DFT results

Q: What does r2SCAN meta-GGA give for interstitial H next to interstitial N in monoclinic HfO2 (P21/c) (net spin 0 μB at charge +2 and 1 μB at charge +1, in a metastable form at charge +2) (remark: a lower electronic state was found; one charge is never the lowest (negative U); such values missed their lab check)?
A: The Franck–Condon shift dFC in charge state +2, from the geometry of charge state +1 is 1.54 eV.

Q: What does ωB97M-V//ωB97X-D3(BJ) give for dissociative ionization of gas-phase AsO2Br by electron impact to give AsO2⁺ + Br + 2e⁻ (remark: not checked against measurements)?
A: The 0 K thermochemical threshold energy is 12.46 eV.

Q: What does B3LYP-D4/C-PCM give for aqueous SiH(GeH3)2-H (before any attack on the bond shown by the dash)?
A: The r(Si–H_leaving) is 1.488 Å.

Task: estimate the r2SCAN-D4//ωB97X-D3(BJ) result for the gas-phase dissociation TaCl2(OH) → TaCl2 + OH (remark: not checked against measurements; a ground state's spin is unsure).
Answer: dissociation energy at 0 K 5.38 eV

Task: estimate the r2SCAN meta-GGA result for SiC (P63mc) (4H, biaxial tension, εxx = εyy, σzz = 0, z ⊥ (0001)).
Answer: biaxial elastic modulus M at small strain 628 GPa

Task: estimate the r2SCAN+rVV10 result for wurtzite AlN with Be on 25% of the cation sites and Hf on 25% of the cation sites (stress-free, one quasi-random Al24Be12Hf12N48 cell, single domain) (remark: this method missed its lab check).
Answer: d33 18.0 pm/V, d31 -6.6 pm/V, d15 -0.1 pm/V and effective piezoelectric coefficient d33,f of a clamped film along c 11.60 pm/V

Q: What does r2SCAN meta-GGA give for Ge on Si's site next to interstitial O in beta-Si3N4 (P63/m) (charge 0)?
A: The average Bader charge of 2 Si atoms 4.0 Å from the defect center is 3.12 e.

Task: estimate the optB88-vdW//rev-vdW-DF2 result for the reaction CH3CH2C* → CH3CHC* + H* on Ir(111) (remark: the same calculation in rev-vdW-DF2 missed its lab check).
Answer: activation barrier relative to the adsorbed reactant 0.89 eV

Q: What does r2SCAN+rVV10 give for the reaction [C5H7O2]* + MoO2Cl2 → Cl* + [C5H7O2]MoO2Cl* at a full inhibitor layer of acetylacetone (enol) (bound by Hacac → C5H7O2* + ½ H2; 3.3 per nm²) on Mo (110), bare (slab cell with a surface area of 1.54 nm²) (remark: an unconfirmed saddle)?
A: The reacting Mo-O distance at the transition state (shorter of two) is 2.78 Å, the longer reacting Mo-O distance at the transition state is 3.12 Å, the reacting Mo-Cl distance at the transition state (shorter of two) is 2.44 Å and the longer reacting Mo-Cl distance at the transition state is 2.50 Å.

Task: estimate the r2SCAN + a Boltzmann size-effect model result for Ru2B3 (P63/mmc) (monocrystalline with (11-20) top facet, current flow in the plane of that facet and normal to [1-100], zero surface specularity) (remark: not checked against measurements; its bulk resistivity comes from a calculation that missed its lab check).
Answer: square-wire resistivity at 295 K and 5 nm linewidth 21.1 μΩ-cm, square-wire resistivity at 295 K and 10 nm linewidth 15.2 μΩ-cm and square-wire resistivity at 295 K and 20 nm linewidth 11.9 μΩ-cm

Task: estimate the r2SCAN+rVV10 result for Be-doped wurtzite ZnO with Be on 25% of cation sites ((0001) film, biaxial strain ε = +3%, one quasi-random cation arrangement in a Zn36Be12O48 cell) (remark: not checked against measurements).
Answer: √(C33^D/ρ) 6.65 km/s

Q: What does r2SCAN+rVV10//rev-vdW-DF2 give for the reaction CH3CH* → CH3* + CH* on Cu(111) (remark: the same calculation in rev-vdW-DF2 missed its lab check)?
A: The activation barrier relative to the adsorbed reactant is 1.32 eV.

Task: estimate the r2SCAN+rVV10 result for the reaction C5H14NSi* + NH3 → SiMe3(NMe2) + NH2* at a full inhibitor layer of (dimethylamino)trimethylsilane (bound by SiMe3(NMe2) → SiC5H14N* + ½ H2; 1.9 per nm²) on bare Ru(0001) (1.57 nm² cell).
Answer: ΔZPE‡ relative to the separated reactants -0.10 eV

Q: What does r2SCAN+rVV10 give for the reaction Y(HCOO)* + HCOOH(g) → Y(HCOO)2* + H* (on O) at a top Y atom (originally bonded to 5 O) on bare bixbyite Y2O3(111) (1.94 nm² cell) (remark: not checked against measurements; a state may be metastable)?
A: The reaction energy of the ligand's uptake is -2.31 eV.

Q: What does CCSD(T)//ωB97X-D3(BJ) give for the gas-phase dissociative ionization e⁻ + GeFBr3 → GeFBr2 + Br⁺ + 2 e⁻ (remark: not checked against measurements)?
A: The 0 K thermochemical threshold energy is 14.88 eV.

Task: estimate the ωB97M-V/SMD//B3LYP-D4 with 12 explicit outer waters and a learned potential's vibrations result for the aqueous conversion of [MnF4(H2O)2]²⁻ (octahedral, sextet) to [MnF4]²⁻ (tetrahedral, sextet) (mass-balanced with liquid-phase water) (remark: not checked against measurements; unsure by about 10 kJ/mol).
Answer: standard free energy change ΔG° at 25 °C 1.0 kJ mol⁻¹

Q: What does r2SCAN-D4//ωB97X-D3(BJ) give for the loss of F⁻ from GaF2 on gas-phase electron attachment to leave neutral GaF (remark: not checked against measurements)?
A: The 0 K thermochemical threshold energy is -0.19 eV.

Task: estimate the r2SCAN on r2SCAN+rVV10 geometries result for intact adsorbed Si2Cl6 on amorphous InGaZnO4 surface at a coverage of 6.9 OH per nm² (0.86 nm⁻² coverage) (remark: one small patch, and a learned potential made the glass; the surface is metastable, as it has a lower form; at best metastable, as a reacted form is lower; a bond of the surface opens).
Answer: vacuum level (VL) shift due to the adsorbate, referenced to the adsorbate-free surface 0.70 eV

Q: What does optB88-vdW//rev-vdW-DF2 give for the reaction 5 TiSi(s) + Si2Cl6(g) → 7/2 TiSi2(s) + 3/2 TiCl4(g) (remark: this method missed its lab check, putting depositions too far uphill)?
A: The electronic reaction energy ΔEr is -0.66 eV, the Gibbs reaction energy at 200 °C, all gases at 1 bar each is -1.17 eV, the Gibbs reaction energy at 300 °C, all gases at 1 bar each is -1.27 eV and the Gibbs reaction energy at 400 °C, all gases at 1 bar each is -1.36 eV.

Q: What does HSE06-D3(BJ) give for the band of the N-H stretch of NH2 bonded to Hf and Si (the lower in wavenumber of 2 such; one mode per cell) at the reacting site after the step N-H* + HfCl4 → N-HfCl3* + HCl on SiO2(101) (α-cristobalite, 4.9 NH2/nm²) (A_cell = 1.6 nm²) (remark: not checked against measurements; one of several forms of this termination; the product may have lower forms)?
A: The IR intensity per cell with the field normal to the surface is 0.0 km/mol.

Q: What does ωB97X-D3(BJ) give for gaseous IrF3⁻ (quartet, anion of: iridium trifluoride) (remark: a ground state's spin is unsure)?
A: The ω_harm (mode 1 of 6, numbered by increasing wavenumber) is 115 1/cm, the ω_harm (mode 2 of 6, numbered by increasing wavenumber) is 162 1/cm, the ω_harm (mode 3 of 6, numbered by increasing wavenumber) is 171 1/cm, the ω_harm (mode 4 of 6, numbered by increasing wavenumber) is 432 1/cm, the ω_harm (mode 5 of 6, numbered by increasing wavenumber) is 569 1/cm and the ω_harm (mode 6 of 6, numbered by increasing wavenumber) is 596 1/cm.

Q: What does LC-ωPBE-D3(BJ)/SMD//B3LYP-D4 give for the reaction of the F⁻ anion with NbO(OH)2–ONbO(OH)2 (model compound for Nb2O5) that cleaves the Nb–O linkage in water (3 additional explicit H₂O, etchant at 1 mol L⁻¹, path starting with binding of the new group at the metal center) (remark: this method missed its lab check; includes the metal's uptake of water; the metal may hold too few waters; forms with a further bridge, which can be much lower, were left out)?
A: The Gibbs energy change ΔG for forming the prereaction complex from the separated reactants at 25 °C is 1.4 kJ mol⁻¹, the Gibbs free energy of the first transition state (Nb-F bond formation) relative to the separated reactants at 25 °C is 19.8 kJ mol⁻¹, the Gibbs energy with respect to the infinitely separated reactants of the intermediate with the bond intact and a new group other than water coordinated to the metal at 25 °C is -30.0 kJ mol⁻¹, the G(TS2) − G(separated reactants) for the Nb–O bond-breaking step at 25 °C is 20.9 kJ mol⁻¹ and the Gibbs free energy of the product complex relative to the separated reactants at 25 °C is -2.9 kJ mol⁻¹.

Task: estimate the scalar-relativistic ωB97M-V result for the gallium–arsenic neutral-atom pair in isolation (lowest electronic state found, relative to the separated-atom limit) (remark: not checked against measurements).
Answer: two-body interaction energy at 0.6 Å separation 900.3 eV, two-body interaction energy at 0.7 Å separation 529.8 eV, two-body interaction energy at 0.8 Å separation 298.8 eV, two-body interaction energy at 0.9 Å separation 172.5 eV, two-body interaction energy at 1 Å separation 103.6 eV and two-body interaction energy at 1.1 Å separation 64.12 eV

Task: estimate the r2SCAN+rVV10 result for anatase TiO2:Y,Cl (2 Y replacing Ti, 2 Cl replacing O, 8-formula-unit cell) (lowest-energy configuration found, relaxed to zero stress, space group P-1) (remark: not checked against measurements; functionals give different forms of the anatase cell).
Answer: min(a, b, c) 3.850 Å, median of the lattice constants a, b and c 3.935 Å, longest lattice parameter 10.654 Å, V/Z 39.85 Å³ and maximum displacement d_max from ideal sites 1.22 Å